Crystal	Space group	Method	Remark	Total magnetic moment per atom [μB/atom]
BiPaHfO6	C2/m, #12	r2SCAN	-	0.00
Mg4VO5	P-3m1, #164	r2SCAN	-	0.00
CoAlO3	R3c	r²SCAN+U	-	0.00
SrCuScF6	P1, #1	r2SCAN	the magnetic order is undecided	0.04
LaBi3O6	P6/m, #175	r²SCAN+rVV10	-	0.00
Ti2FeN	R-3m	r2SCAN	-	0.00
MoPNSe3	Amm2, #38	r²SCAN+rVV10	-	0.00
SrTaCu2As3	P222_1, #17	r2SCAN	-	0.00
Au3IrOF4	C2, #5	r2SCAN	-	0.00
NaY3FeOs3O14	R-3m, #166	r²SCAN+U	-	0.00
BaTiSe3	Cmc2_1, #36	r2SCAN	-	0.00
Ba3La2Sb4	P2_1/c, #14	r2SCAN	-	0.00
CoHfS3	P21/m	r²SCAN+rVV10	-	0.00
Sr2CuTaO6	R-3, #148	r²SCAN+U	-	0.00
Sc3AsO6	P2_1/c, #14	r²SCAN+rVV10	-	0.00
HfOsIrGa	F-43m, #216	r²SCAN+rVV10	-	0.00